Simulation summary

Formula  Symmetry  Case  Method  Result
YScTaNbO8  P2, no. 3  -  DFT (PBEsol)  mass per unit volume 6.190 g/cm^3; mean nearest-neighbour (NN) spacing 1.959 angstrom; lattice parameter a 4.975 angstrom; lattice constant b 5.604 angstrom; c 5.166 angstrom; ∠(a, c) of the conventional cell 93.75 deg
Na3LiAgCl3Br2  Imm2  -  WC  computed energy gap 2.8 eV
3R-niobium disulfide  R3m, no. 160  two-dimensional (2D) nanosheet, 2 layers  rev-vdW-DF2  electron work function 6.3 eV
ordered GaTe0.5Se0.5  Cm, no. 8  -  GLLB-SC  electron effective mass 0.22 m_0